Simulation summary

We ran DFT (r2SCAN) on the Ti$_\text{Si}$–v$_\text{N}$ center in β-silicon nitride in P6$_3$/m (charge -1, on the N site with 3 Si at 1.73 Å, atom: N with 2 Si at 1.69 to 1.70 Å and 1 Ti at 1.96 Å, 2.0 Å from the defect) (remark: the vacancy's electrons may be shared out unevenly) and found that its net Bader charge on N in the ground state is -2.11 e and its Bader charge difference Δq of N (defective minus pristine crystal) is 0.20 e.